Simulation summary

Compound & Space group & Case & measured & Theory & Result \\
\hline
Pt2PdSb2 & R-3m, #166 & Ga-on-Sb substitution (GaSb), 1 out of 14 & - & r²SCAN+SOC & electronic density of states near the Fermi level (within about 0.4 eV) 0.386 states/eV per atom \\
(101) Zn2SiO4 surface & I-42m, #121 & 8.1 Å thick & bulk Zn2SiO4 (willemite, R-3): band gap 5.4 eV & hybrid DFT (HSE06) & calculated VBM–CBM gap 4.65 eV \\